According to r²SCAN-D4//ωB97X-D3(BJ), the gas-phase dissociation HfCl2(NMe2) → HfCl(NMe2) + Cl (remark: not checked against measurements; the spin-orbit correction may lower a closed shell slightly too much) has a BDE at 0 K of 5.49 eV. At the ωB97M-V//ωB97X-D3(BJ) level, the gas-phase dissociation ScCp → Sc + Cp (remark: not checked against measurements) shows a BDE at 0 K of 3.42 eV. At the HSE06 on r²SCAN geometries level, an H atom (of a hydroxyl; nearest O at 1.037 and 1.43 Å; its O has In at 2.10 Å (which has 6 O), In at 2.20 Å (6 O), In at 2.27 Å (6 O)) at interstitial H (charge +1; as a hydroxyl; nearest metals In at 2.5 Å, In at 2.6 Å, In at 2.8 Å, In at 2.9 Å and In at 2.9 Å) in a-InGaZnO (In:Ga:Zn = 10:1:1) (remark: such values missed their lab check, which had only other elements; a learned potential made the glass; the structure isn't a minimum in HSE06; includes a lasting rearrangement of the glass) shows a ²H quadrupolar coupling constant (C_Q) of 0.120 MHz and a η (EFG) of 0.15. At the RPBE on rescaled r²SCAN geometries level, H trapped at a vacancy of C in Mo2C (Pbcn) (remark: not checked against measurements) shows a log₁₀ cv for 50% H trapping at 100 °C (cv in vacancies per host atom) of -8.2, a log₁₀ cv for 50% H trapping at 400 °C (cv in vacancies per host atom) of -4.7 and a log₁₀ cv for 50% H trapping at 800 °C (cv in vacancies per host atom) of -3.0. According to rev-vdW-DF2, the bond scission of adsorbed CCHO that gives CCO* and H* on ruthenium (10-11) (remark: this method missed its lab check) has a forward barrier Ea,fwd, referenced to the adsorbed reactant of 0.63 eV. According to r²SCAN-D4/SMD//B3LYP-D4 with no outer waters, the aqueous half-reaction [MoO2F(OH)(H2O)2] + H⁺ + e⁻ ⇌ [MoOF(OH)2(H2O)2] (remark: the same calculation in ωB97M-V/SMD missed its lab check; the method's mean absolute error on like measurements is 0.26 V) has a standard redox potential (vs. SHE) of -0.27 V. According to r²SCAN-D4//ωB97X-D3(BJ), gaseous NbO(OH)3 (name: trihydroxooxoniobium) (remark: not checked against measurements) has an ionisation energy (vertical) of 11.00 eV, a first adiabatic ionization energy of 10.16 eV, an AEA of 0.12 eV and a vertical detachment energy (VDE) of the anion of 1.17 eV. According to r²SCAN + SOC, tetragonal Ag4Sc (I4/m) (after r2SCAN structural relaxation) has an a-axis ρ₀λ figure of merit in the constant-mean-free-path approximation of 16.7 ×10⁻¹⁶ Ω m², a product of bulk resistivity and electron mean free path for current along c, with constant mean free path of 15.5 ×10⁻¹⁶ Ω m² and a ρ×λ figure of merit (constant mean free path, from the isotropic average of the conductivity tensor) of 16.3 ×10⁻¹⁶ Ω m². At the ωB97M-V//ωB97X-D3(BJ) level, the gas-phase electron-impact dissociative ionization SiHFCl2 + e⁻ → Cl⁺ + SiHFCl + 2e⁻ (remark: not checked against measurements) shows a thermodynamic energy threshold E_thr at 0 K of 17.92 eV. At the HSE06 level, a N substitutional on O (NO) in rutile germania (lowest-energy structure taken separately for each charge) (remark: not checked against measurements) shows a transition level ε(0/-) measured from the VBM of 2.24 eV, a pressure coefficient of ε(0/-1) − EV of 5 meV/GPa and a rate of change with pressure of EC − ET for the (0/-1) level of 48 meV/GPa. According to r²SCAN+rVV10, the reaction O-GaEt2* + H2O → O-GaEt(OH)* + C2H6 (co-reactant's ligand exchange; following O-H* + GaEt3 → O-GaEt2* + C2H6; the grafted Ga is bonded to one O and one OH of the surface) on hydroxylated wz-ZnO(0001) with 5.6 bridging OH per nm² (cell cross-section 1.08 nm² parallel to the surface) (remark: the polar slab has an unscreened field; the saddle covers only a later part of the step) has a lower bound on the imaginary vibrational wavenumber of the transition state of 1069 cm-1. According to ωB97M-V//ωB97X-D3(BJ), the gas-phase dissociation TiCl2(NMe2)2 → TiCl(NMe2)2 + Cl (remark: not checked against measurements) has a BDE at 0 K of 4.38 eV.